DFT results

We ran HSE06 on In3AsTe3 (space group Pmm2) and found that its theoretical minimum direct energy gap is 0.47 eV. When Cd4SeS3 (space group P-43m) is calculated with HSE06, the formation energy is -0.77 eV per atom. We ran r²SCAN+U on Cs4FeWO8 (space group P21/m) and found that its formation energy is -1.87 eV per atom. We ran r²SCAN+rVV10 on the (111) surface of Be3H2F4 (space group C2) and found that its surface energy γ is 0.71 J/m². We ran derived from AMSET without the carriers' screening of phonons (r²SCAN's bands fitted to HSE06's, with spin-orbit coupling), and from the phonons' Boltzmann equation (r²SCAN) on schafarzikite-type ZnSb2O4 (temperature: 300) and found that its dimensionless figure of merit at 900 K, optimised over electron concentration, with the phonon thermal conductivity scaled from 300 K is 0.42. When Hf(SO4)2 (space group P-3m1) is calculated with HSE06, the theoretical band gap is 6.18 eV. When rhombohedral Y2Se3 (space group R-3c) is calculated with r²SCAN+rVV10, the magnetic moment is 0.00 μB per atom. We ran r2SCAN on rhombohedral AlGaN2 (space group R3m) and found that its modulus of rigidity (G) is 121 GPa and its Young's modulus is 303 GPa. When monoclinic Bi3TlTe2I6 (space group C2) is calculated with optB86b-vdW, the formation energy is -0.40 eV per atom. We ran r2SCAN on a (001)-oriented surface of triclinic Pt10Bi7O24 (space group P1) and found that its surface energy γ is 0.55 J/m². We ran Meep, on r²SCAN with the gap of HSE06 on Sc3ZrCoRh3SbTe3 (space group Cm) and found that its ER of the wire-grid polarizer (WGP) at 365 nm is 39.1 dB and its 365 nm transmittance as a wire-grid polarizer is 62 %. We ran r²SCAN, for the best-conducting or the mean polarisation on rhombohedral Pt3La8Te5 (space group R-3m) (remark: above a zero of ε1 at 1.75 eV that is too damped to count) and found that its lowest plasmon energy for the most conductive or the average polarisation is 13.45 eV.